Calculated properties

bare Ge(100), with buckled dimers (p(2×2)), surface Ge atom (bonded to 3 Ge, and to C of the adsorbate; 0.5 Å below the adsorbate-free surface's top heavy atom) beside intact adsorbed MgCp2, coverage 0.78 per nm² by r2SCAN on r2SCAN+rVV10 geometries (remark: partly dissociated, with a bond stretched by over 18%) → Ge Bader charge (ground state) 0.26 e, Bader charge on core-ionised Ge, counting the hole's positive charge -0.03 e
tetragonal GeO2, antimony-vacancy pair (Sb(Ge)–V(Ge)), charge -3 by r2SCAN → Bader charge on a single Ge atom at 4.0 Å from the defect centre 2.58 e, average partial charge from Bader analysis of 2 germanium atoms 4.1 Å away from the defect center 2.57 e, Bader charge on a single Ge atom at 4.4 Å from the defect centre 2.57 e
amorphous ZrO2 with one added Ge atom, charge +4, mean over cells' lowest sites by r2SCAN (remark: a learned potential made the glass) → q_Bader(Ge) 2.48 e, net spin magnetization 0.0 μB
Ti2CN [I41/amd], Ge on Ti's site, an ordered alloy by r2SCAN → Ge Bader charge 1.71 e, Ge magnetic moment 0 μB, V_rel 0.9 Å³, shortest Ge-C interatomic distance 2.05 Å, shortest Ge-N interatomic distance 2.13 Å